Q: What does PET-MAD-S 1.6 (machine-learned potential) give for Ga2PN [Pmc21]?
A: The mixing energy relative to GaN and GaP in the P63mc structure is 182.5 meV/atom.